Simulation summary

According to r2SCAN, As4Cu2SiSn (No. 82) has an orbital-resolved DOS at E_F for Cu 3d (eV⁻¹ per Cu atom) of 0.38, an orbital-resolved DOS at E_F for Sn 5s (eV⁻¹ per Sn atom) of 0.018, an orbital-resolved DOS at E_F for Sn 5p (eV⁻¹ per Sn atom) of 0.22, an orbital-resolved DOS at E_F for Si 3p (eV⁻¹ per Si atom) of 0.085, an orbital-resolved DOS at E_F for As 4s (eV⁻¹ per As atom) of 0.028 and an orbital-resolved DOS at E_F for As 4p (eV⁻¹ per As atom) of 0.65.
According to r2SCAN, B6Ce2Ni21 (No. 225) has an orbital-resolved DOS at E_F for Ce 5d (eV⁻¹ per Ce atom) of 0.36, an orbital-resolved DOS at E_F for Ce 4f (eV⁻¹ per Ce atom) of 0.53, an orbital-resolved DOS at E_F for Ni 3d (eV⁻¹ per Ni atom) of 0.76 and an orbital-resolved DOS at E_F for B 2p (eV⁻¹ per B atom) of 0.33.
At the r2SCAN level, Co8Nb (No. 139) shows an orbital-resolved DOS at E_F for Nb 4d (eV⁻¹ per Nb atom) of 0.77 and an orbital-resolved DOS at E_F for Co 3d (eV⁻¹ per Co atom) of 0.76.
According to r2SCAN, Fe3Ir (No. 59) has an orbital-resolved DOS at E_F for Fe 3d (eV⁻¹ per Fe atom) of 0.67 and an orbital-resolved DOS at E_F for Ir 5d (eV⁻¹ per Ir atom) of 0.36.
According to r2SCAN, Ni2CuGa (P4/mmm) has an orbital-resolved DOS at E_F for Ni 3d (eV⁻¹ per Ni atom) of 0.35, an orbital-resolved DOS at E_F for Cu 3d (eV⁻¹ per Cu atom) of 0.066, an orbital-resolved DOS at E_F for Ga 4s (eV⁻¹ per Ga atom) of 0.076 and an orbital-resolved DOS at E_F for Ga 4p (eV⁻¹ per Ga atom) of 0.14.
According to r2SCAN, GaHfIrRh (No. 119) has an orbital-resolved DOS at E_F for Hf 5d (eV⁻¹ per Hf atom) of 0.22, an orbital-resolved DOS at E_F for Rh 4d (eV⁻¹ per Rh atom) of 0.21, an orbital-resolved DOS at E_F for Ir 5d (eV⁻¹ per Ir atom) of 0.16, an orbital-resolved DOS at E_F for Ga 4s (eV⁻¹ per Ga atom) of 0.019 and an orbital-resolved DOS at E_F for Ga 4p (eV⁻¹ per Ga atom) of 0.15.
At the r2SCAN level, tetragonal trinickel phosphide shows an orbital-resolved DOS at E_F for Ni 3d (eV⁻¹ per Ni atom) of 0.56 and an orbital-resolved DOS at E_F for P 3p (eV⁻¹ per P atom) of 0.27.
At the r2SCAN level, As4BaCu8 (No. 87) shows an orbital-resolved DOS at E_F for Ba 5d (eV⁻¹ per Ba atom) of 0.25, an orbital-resolved DOS at E_F for Cu 3d (eV⁻¹ per Cu atom) of 0.15, an orbital-resolved DOS at E_F for As 4s (eV⁻¹ per As atom) of 0.018 and an orbital-resolved DOS at E_F for As 4p (eV⁻¹ per As atom) of 0.47.
According to r2SCAN, YHfZn17 (R3m) has an orbital-resolved DOS at E_F for Y 4d (eV⁻¹ per Y atom) of 0.58, an orbital-resolved DOS at E_F for Hf 5d (eV⁻¹ per Hf atom) of 0.67 and an orbital-resolved DOS at E_F for Zn 3d (eV⁻¹ per Zn atom) of 0.005.
At the r2SCAN level, PdRh2S4 (No. 227) shows an orbital-resolved DOS at E_F for Pd 4d (eV⁻¹ per Pd atom) of 1.01, an orbital-resolved DOS at E_F for Rh 4d (eV⁻¹ per Rh atom) of 0.56 and an orbital-resolved DOS at E_F for S 3p (eV⁻¹ per S atom) of 0.51.
At the r2SCAN level, Ti3Rh2Ga3 (P-62m) shows an orbital-resolved DOS at E_F for Ti 3d (eV⁻¹ per Ti atom) of 0.65, an orbital-resolved DOS at E_F for Rh 4d (eV⁻¹ per Rh atom) of 0.29, an orbital-resolved DOS at E_F for Ga 4s (eV⁻¹ per Ga atom) of 0.024 and an orbital-resolved DOS at E_F for Ga 4p (eV⁻¹ per Ga atom) of 0.17.
At the r2SCAN level, C2PuW (No. 62) shows an orbital-resolved DOS at E_F for Pu 6d (eV⁻¹ per Pu atom) of 0.053, an orbital-resolved DOS at E_F for Pu 5f (eV⁻¹ per Pu atom) of 0.52, an orbital-resolved DOS at E_F for W 5d (eV⁻¹ per W atom) of 0.15 and an orbital-resolved DOS at E_F for C 2p (eV⁻¹ per C atom) of 0.040.
According to r2SCAN, Co5Cu (No. 38) has an orbital-resolved DOS at E_F for Co 3d (eV⁻¹ per Co atom) of 0.67 and an orbital-resolved DOS at E_F for Cu 3d (eV⁻¹ per Cu atom) of 0.11.
At the r2SCAN+rVV10 level, Np2AuSb4 (P-4m2) shows an orbital-resolved DOS at E_F for Np 6d (eV⁻¹ per Np atom) of 0.30, an orbital-resolved DOS at E_F for Np 5f (eV⁻¹ per Np atom) of 0.72, an orbital-resolved DOS at E_F for Au 5d (eV⁻¹ per Au atom) of 0.12, an orbital-resolved DOS at E_F for Sb 5s (eV⁻¹ per Sb atom) of 0.023 and an orbital-resolved DOS at E_F for Sb 5p (eV⁻¹ per Sb atom) of 0.44.
According to r2SCAN, Fe3Si2Sr (No. 194) has an orbital-resolved DOS at E_F for Sr 4d (eV⁻¹ per Sr atom) of 0.34, an orbital-resolved DOS at E_F for Fe 3d (eV⁻¹ per Fe atom) of 0.58 and an orbital-resolved DOS at E_F for Si 3p (eV⁻¹ per Si atom) of 0.22.
According to r2SCAN, Ti4VGa3 (I4/mcm) has an orbital-resolved DOS at E_F for Ti 3d (eV⁻¹ per Ti atom) of 0.60, an orbital-resolved DOS at E_F for V 3d (eV⁻¹ per V atom) of 0.51, an orbital-resolved DOS at E_F for Ga 4s (eV⁻¹ per Ga atom) of 0.007 and an orbital-resolved DOS at E_F for Ga 4p (eV⁻¹ per Ga atom) of 0.13.
At the r2SCAN+U level, CuFe4La3O15Sr2 (No. 166) shows an orbital-resolved DOS at E_F for Sr 4d (eV⁻¹ per Sr atom) of 0.001, an orbital-resolved DOS at E_F for La 5d (eV⁻¹ per La atom) of 0.001, an orbital-resolved DOS at E_F for La 4f (eV⁻¹ per La atom) of 0.002, an orbital-resolved DOS at E_F for Cu 3d (eV⁻¹ per Cu atom) of 0.12, an orbital-resolved DOS at E_F for Fe 3d (eV⁻¹ per Fe atom) of 0.12 and an orbital-resolved DOS at E_F for O 2p (eV⁻¹ per O atom) of 0.098.
According to r2SCAN, Cu2Zn (No. 65) has an orbital-resolved DOS at E_F for Cu 3d (eV⁻¹ per Cu atom) of 0.082 and an orbital-resolved DOS at E_F for Zn 3d (eV⁻¹ per Zn atom) of 0.007.
At the r2SCAN level, C3Nb4P3Ti2 (No. 15) shows an orbital-resolved DOS at E_F for Ti 3d (eV⁻¹ per Ti atom) of 0.45, an orbital-resolved DOS at E_F for Nb 4d (eV⁻¹ per Nb atom) of 0.40, an orbital-resolved DOS at E_F for C 2p (eV⁻¹ per C atom) of 0.048 and an orbital-resolved DOS at E_F for P 3p (eV⁻¹ per P atom) of 0.072.
According to r2SCAN+rVV10, KYCuSe3 (P21/m) has an orbital-resolved DOS at E_F for Y 4d (eV⁻¹ per Y atom) of 0.12, an orbital-resolved DOS at E_F for Cu 3d (eV⁻¹ per Cu atom) of 0.85 and an orbital-resolved DOS at E_F for Se 4p (eV⁻¹ per Se atom) of 0.79.
At the r2SCAN level, Pd3V (No. 194) shows an orbital-resolved DOS at E_F for V 3d (eV⁻¹ per V atom) of 1.58 and an orbital-resolved DOS at E_F for Pd 4d (eV⁻¹ per Pd atom) of 0.32.
At the r2SCAN+rVV10 level, Bi2Cs3 (No. 15) shows an orbital-resolved DOS at E_F for Bi 6s (eV⁻¹ per Bi atom) of 0.002 and an orbital-resolved DOS at E_F for Bi 6p (eV⁻¹ per Bi atom) of 1.27.
At the r2SCAN+rVV10 level, La2Ir (P-3m1) shows an orbital-resolved DOS at E_F for La 5d (eV⁻¹ per La atom) of 0.81, an orbital-resolved DOS at E_F for La 4f (eV⁻¹ per La atom) of 0.061 and an orbital-resolved DOS at E_F for Ir 5d (eV⁻¹ per Ir atom) of 0.10.
According to r2SCAN, Y12Ni6Te (Im-3) has an orbital-resolved DOS at E_F for Y 4d (eV⁻¹ per Y atom) of 0.93, an orbital-resolved DOS at E_F for Ni 3d (eV⁻¹ per Ni atom) of 0.43, an orbital-resolved DOS at E_F for Te 5s (eV⁻¹ per Te atom) of 0.071 and an orbital-resolved DOS at E_F for Te 5p (eV⁻¹ per Te atom) of 0.12.
At the r2SCAN level, TaWIr6 (P4/mmm) shows an orbital-resolved DOS at E_F for Ta 5d (eV⁻¹ per Ta atom) of 0.26, an orbital-resolved DOS at E_F for W 5d (eV⁻¹ per W atom) of 0.42 and an orbital-resolved DOS at E_F for Ir 5d (eV⁻¹ per Ir atom) of 0.36.
At the r2SCAN level, Ca2GaSi (No. 11) shows an orbital-resolved DOS at E_F for Ca 3d (eV⁻¹ per Ca atom) of 0.32, an orbital-resolved DOS at E_F for Ga 4s (eV⁻¹ per Ga atom) of 0.013, an orbital-resolved DOS at E_F for Ga 4p (eV⁻¹ per Ga atom) of 0.50 and an orbital-resolved DOS at E_F for Si 3p (eV⁻¹ per Si atom) of 0.27.
At the r2SCAN level, GaLa12Ni5 (No. 71) shows an orbital-resolved DOS at E_F for La 5d (eV⁻¹ per La atom) of 0.88, an orbital-resolved DOS at E_F for La 4f (eV⁻¹ per La atom) of 0.095, an orbital-resolved DOS at E_F for Ni 3d (eV⁻¹ per Ni atom) of 0.24, an orbital-resolved DOS at E_F for Ga 4s (eV⁻¹ per Ga atom) of 0.050 and an orbital-resolved DOS at E_F for Ga 4p (eV⁻¹ per Ga atom) of 0.47.
At the r2SCAN level, AlInSi2Sr3 (No. 44) shows an orbital-resolved DOS at E_F for Sr 4d (eV⁻¹ per Sr atom) of 0.33, an orbital-resolved DOS at E_F for In 5s (eV⁻¹ per In atom) of 0.034, an orbital-resolved DOS at E_F for In 5p (eV⁻¹ per In atom) of 0.21, an orbital-resolved DOS at E_F for Al 3p (eV⁻¹ per Al atom) of 0.21 and an orbital-resolved DOS at E_F for Si 3p (eV⁻¹ per Si atom) of 0.15.
According to r2SCAN, P3V5 (No. 193) has an orbital-resolved DOS at E_F for V 3d (eV⁻¹ per V atom) of 1.13 and an orbital-resolved DOS at E_F for P 3p (eV⁻¹ per P atom) of 0.078.
According to r2SCAN, CoIr2Ni (No. 12) has an orbital-resolved DOS at E_F for Co 3d (eV⁻¹ per Co atom) of 1.13, an orbital-resolved DOS at E_F for Ni 3d (eV⁻¹ per Ni atom) of 0.79 and an orbital-resolved DOS at E_F for Ir 5d (eV⁻¹ per Ir atom) of 0.89.
At the r2SCAN+rVV10 level, HfSe4V (No. 12) shows an orbital-resolved DOS at E_F for Hf 5d (eV⁻¹ per Hf atom) of 0.072, an orbital-resolved DOS at E_F for V 3d (eV⁻¹ per V atom) of 0.63 and an orbital-resolved DOS at E_F for Se 4p (eV⁻¹ per Se atom) of 0.19.
According to r2SCAN, P2Pt5 (No. 15) has an orbital-resolved DOS at E_F for Pt 5d (eV⁻¹ per Pt atom) of 0.33 and an orbital-resolved DOS at E_F for P 3p (eV⁻¹ per P atom) of 0.28.